Within LAK on r²SCAN geometries, an O atom (bonded to 2 In and 1 Zn at 1.87 to 2.14 Å) in a-In–Ga–Zn–O with cation ratio In:Ga:Zn = 4:1:1 (undefected host, quenched structure no. 1) (remark: such values missed their lab check; a learned potential made the glass) is found to have a ¹⁷O QCC (C_Q) of 4.65 MHz. Within scalar-relativistic MP2, the La + La system (two neutral atoms in free space) (spin treatment: unrestricted, state: lowest found) (remark: less sure, as one determinant describes the pair poorly; unlike r2SCAN's) is found to have a number of excess majority-spin electrons at a distance of 1.3 Å of 0.00.